DFT results

one-shot HSE06 on r2SCAN+rVV10 orbitals and geometries predicts that a polar o-phase (Pca21) HfO₂ (011) film with 8 layers of metal ions and vacuum on both sides (polar direction c, 37 Å² surface cell with 1 F⁻ attached to the positive face and 1 O exchanged for F on the negative face) (remark: not checked against measurements; the bare film is only metastable) has a reaction energy ΔE_r of the bare film with HF, releasing H₂O, per pair of charges placed on the faces (negative if exothermic) of -3.799 eV and an IP − IP_bare (each from the bulk valence band edge and averaged over both faces) of 1.34 eV.